DFT results

Crystal	Symmetry	System	Functional	Remark	Result
(100) Fe1 Ga1 Pt2 surface	I4/mmm	slab thickness = 3.9 Å	DFT (r2SCAN)	-	magnetic moment 0.98 μB/atom
thiodithiazyl dichloride	P2_1	ultrathin sheet, 2 monolayers	HSE06+D3	-	average distance from each atom to its closest neighbor 1.800 Å; thickness between the outermost atoms 7.485 Å; mean interlayer spacing ⟨d⟩ 4.645 Å
As1 La1 S1 Sr1	R3m	-	MACE-MPA-0+D3(BJ) (machine-learned potential)	without LO-TO splitting	maximum zone-center phonon frequency (no LO-TO splitting) 212 1/cm
CaZnSi	P63/mmc	neutral Zn vacancy, 24-atom cell	DFT-PBEsol	-	density of states within about 0.4 eV of the Fermi energy 0.295 states/eV per atom